First-principles data

When YLuO3 (Pnma) (+3% biaxial strain in the (001) plane) is calculated with r²SCAN, the volume per atom is 13.9 Å^3/atom. When PbSc2SnO6 (R3) is calculated with MACE-MPA-0+D3(BJ) (machine-learned potential), the volume per atom is 13.2 Å^3/atom. We ran GGA-PBEsol on InAl4BP6 (P3m1) and found that its volume per atom is 19.8 Å^3/atom. We ran MACE-MPA-0 (machine-learned potential) on Cd2YSbO6 (R3) and found that its volume per atom is 13.6 Å^3/atom. We ran r²SCAN on Ga3AlAs2N2 (Cmm2) and found that its volume per atom is 16.2 Å^3/atom. When Ru4RhAg (P-6m2) is calculated with LDA+SOC, the volume per atom is 13.6 Å^3/atom. When Rb3KS2 (P-4m2) is calculated with r²SCAN, the volume per atom is 37.9 Å^3/atom. When Sn3S2Se4 (P3m1) is calculated with HSE06+D3(BJ), the volume per atom is 23.6 Å^3/atom. When ScPd4ZnGa2 (P4/mmm) is calculated with r²SCAN, the volume per atom is 15.1 Å^3/atom. We ran DFT-LDA on Ge2P2Te5 (P-3m1) and found that its volume per atom is 24.6 Å^3/atom. When rocksalt GeC is calculated with GGA-PBEsol, the volume per atom is 10.2 Å^3/atom. We ran MACE-MPA-0 (machine-learned potential) on KNaTa2O6 (Fm-3m) ((001) in-plane biaxial strain of -1.5%) and found that its volume per atom is 12.6 Å^3/atom. When In4BiSb3 (P-43m) (+0.8% uniaxial strain along [001]) is calculated with vdW-DF2, the volume per atom is 41.2 Å^3/atom. When Ca2AuGa3 (Cm) is calculated with HSE, the volume per atom is 21.5 Å^3/atom. When NbMoVCrC2 (P4mm) is calculated with GGA-PBEsol, the volume per atom is 11.3 Å^3/atom. When Ta2GaC (R3m) is calculated with vdW-DF2, the volume per atom is 15.2 Å^3/atom.